* ReNCl2F3 (P-1): r2SCAN ΔE_f -1.43 eV atom⁻¹